{"compound": "calcium osmium arsenide CaOs₂As₂", "space_group": "#139", "method": "r2SCAN meta-GGA", "formation energy from the elements [eV/atom]": -0.37}
{"compound": "Ca₂H₂BrI", "space_group": "#99", "method": "RPA@r2SCAN", "formation energy from the elements [eV/atom]": -1.46}
{"compound": "silver thorium bromide Ag₂ThBr₆", "space_group": "#162", "method": "optB88-vdW", "formation energy from the elements [eV/atom]": -1.41}
{"compound": "ordered Ba₀.₅Sr₁.₅MgP₂", "space_group": "#8", "method": "DFT-LDA", "remark": "doubtful: it includes the strain energy of another functional's geometry", "formation energy from the elements [eV/atom]": -1.06}
{"compound": "TiRuAl intermetallic", "space_group": "#63", "method": "HSE06 hybrid DFT", "formation energy from the elements [eV/atom]": -0.69}
{"compound": "GaMg₂SbN₄", "space_group": "#31", "method": "r2SCAN meta-GGA", "remark": "doubtful: two programs disagree under PBEsol", "formation energy from the elements [eV/atom]": -0.56}
{"compound": "Cs₆OTe₂", "space_group": "#225", "method": "HSE06 hybrid DFT", "formation energy from the elements [eV/atom]": -1.10}
{"compound": "KBiHf2O6", "space_group": "P4mm", "method": "GGA-PBEsol", "formation energy from the elements [eV/atom]": -2.68}
{"compound": "hafnium telluride Hf₂Te", "space_group": "#139", "method": "TM", "formation energy from the elements [eV/atom]": -0.42}
{"compound": "HfPt2S3Se3", "space_group": "P3m1", "method": "r2SCAN+rVV10", "formation energy from the elements [eV/atom]": -0.83}
{"compound": "strontium ruthenium mercury oxide Sr₂RuHgO₆", "space_group": "#12", "method": "WC", "formation energy from the elements [eV/atom]": -1.79}
{"compound": "Li₂HOCl", "space_group": "#99", "method": "MS1", "remark": "doubtful: it includes the strain energy of another functional's geometry", "formation energy from the elements [eV/atom]": -1.72}
{"compound": "Ru₂Ag intermetallic", "space_group": "#187", "method": "RPA@PBEsol", "remark": "doubtful: it includes the strain energy of another functional's geometry", "formation energy from the elements [eV/atom]": 0.32}
{"compound": "MgBi4O8", "space_group": "P-1", "method": "HSE06 hybrid DFT", "formation energy from the elements [eV/atom]": -1.20}
{"compound": "RbMgSbI6", "space_group": "P312", "method": "r2SCAN-L", "formation energy from the elements [eV/atom]": -1.06}
{"compound": "lithium zinc fluoride Li₂ZnF₄", "space_group": "#139", "method": "LAK", "remark": "doubtful: it includes the strain energy of another functional's geometry", "formation energy from the elements [eV/atom]": -2.83}